First-principles data

According to PBEsol, the (010) arsenopyrite AsFeS surface (14.0 Å film) (remark: doubtful) has a VBM depth below vacuum of 4.77 eV.
According to PBE, the (11-20) Cs2FI surface (space group R-3m, no. 166) (4.8 Å film) has a VBM depth below vacuum of 5.12 eV.
According to PBEsol, the (100) surface of GaAlS3 (space group C2/m) (15.1 Å film) has a VBM depth below vacuum of 6.31 eV.
At the PBEsol level, the (11-20) BaNa2S2 surface (space group P-3m1, no. 164) (13.6 Å film) shows a VBM depth below vacuum of 4.43 eV.